First-principles data

Calculations on the reaction O-H* + W(NtBu)2(NMe2)2 → O-W(NtBu)2(NMe2)* + HNMe2 (first ligand exchange) on hydroxylated monoclinic HfO2(-111) with 2.3×10¹⁴ cm⁻² terminal and 2.3×10¹⁴ cm⁻² bridging OH groups (1.31 nm² supercell) with r²SCAN+rVV10 yield a zero-point correction to the activation barrier (from the adsorbed state) of -0.06 eV, a zero-point correction to the transition-state energy (relative to the separated reactants) of -0.04 eV, a zero-point correction to the adsorption energy before reaction of 0.02 eV and a zero-point correction to the reaction energy (from the separated reactants to the separated products) of -0.01 eV. Calculations on the reaction O-SiHMe2* + O3 → O-SiHMe(OOOMe)* (oxidant's insertion; following O-H* + SiH2Me2 → O-SiHMe2* + H2; the grafted Si is bonded to one O of the surface) on α-cristobalite SiO2(101) with 4.9 Q3 silanols (single Si-OH) per nm² (1.63 nm² supercell) with r²SCAN+rVV10 (remark: other bonds change too) yield a zero-point correction to the activation barrier (from the adsorbed state) of -0.02 eV, a zero-point correction to the transition-state energy (relative to the separated reactants) of 0.00 eV and a zero-point correction to the reaction energy (from the separated reactants to the product) of 0.16 eV.